DFT results

crystal & functional & remark & result \\
\hline
single magnesium adatom at an A-type step, with its square microfacet, on Pt(111) & transition-state theory on r2SCAN+rVV10 with PBEsol's prefactor & this method missed its lab check on barriers; the slab's magnetism may be an artefact & single-path rate of terrace migration by hopping at 25 °C 1.9e+10 s⁻¹; single-path rate of terrace migration by hopping at 100 °C 5.4e+10 s⁻¹ \\
Sn/Ir(111) (single adatom, B step, triangular microfacet) & transition-state theory on RPBE with r2SCAN+rVV10's prefactor & the same calculation in r2SCAN+rVV10 missed its lab check on barriers & single-path rate of terrace migration by hopping at 25 °C 1.3e+10 s⁻¹; single-path rate of terrace migration by hopping at 100 °C 3.4e+10 s⁻¹ \\
Ru/Os(0001) (single adatom, B step, triangular microfacet) & transition-state theory on RPBE with r2SCAN+rVV10's prefactor & the same calculation in r2SCAN+rVV10 missed its lab check on barriers; functionals disagree on its spin & single-path rate of terrace migration by hopping at 25 °C 140 s⁻¹; single-path rate of terrace migration by hopping at 100 °C 16000 s⁻¹; single-path rate of terrace migration by hopping at 250 °C 3.9e+06 s⁻¹; single-path rate of terrace migration by hopping at 400 °C 8.1e+07 s⁻¹ \\
Ag/Rh(111) (single adatom, B step, triangular microfacet) & transition-state theory on PBEsol & the same calculation in r2SCAN+rVV10 missed its lab check on barriers & single-path rate of terrace migration by hopping at 25 °C 3.2e+10 s⁻¹ \\
single magnesium adatom at an A-type step, with its square microfacet, on Ni(111) & transition-state theory on RPBE & the same calculation in r2SCAN+rVV10 missed its lab check on barriers; only a scale, as the barrier is under 3 kT & single-path rate of terrace migration by hopping at 25 °C 6.1e+11 s⁻¹; single-path rate of terrace migration by hopping at 100 °C 7.7e+11 s⁻¹; single-path rate of terrace migration by hopping at 250 °C 1e+12 s⁻¹; single-path rate of terrace migration by hopping at 400 °C 1.2e+12 s⁻¹ \\
Bi/Al(111) (single adatom, B step, triangular microfacet) & transition-state theory on RPBE with r2SCAN+rVV10's prefactor & the same calculation in r2SCAN+rVV10 missed its lab check on barriers & single-path rate of terrace migration by hopping at 25 °C 1.9e+09 s⁻¹; single-path rate of terrace migration by hopping at 100 °C 7.2e+09 s⁻¹; single-path rate of terrace migration by hopping at 250 °C 3.3e+10 s⁻¹ \\
single zinc adatom at an A-type step, with its square microfacet, on Re(0001) & transition-state theory on RPBE with r2SCAN+rVV10's prefactor & the same calculation in r2SCAN+rVV10 missed its lab check on barriers; only a scale, as the barrier is under 3 kT & single-path rate of terrace migration by hopping at 100 °C 1.1e+11 s⁻¹; single-path rate of terrace migration by hopping at 250 °C 2.5e+11 s⁻¹; single-path rate of terrace migration by hopping at 400 °C 4e+11 s⁻¹ \\
Ni/Zr(0001) (single adatom, B step, triangular microfacet) & transition-state theory on r2SCAN+rVV10 with PBEsol's prefactor & this method missed its lab check on barriers; the adatom is metastable, as it's lower once it enters or rearranges the surface; the slab's magnetism may be an artefact; only a scale, as the barrier is under 3 kT & single-path rate of terrace migration by hopping at 400 °C 2e+11 s⁻¹ \\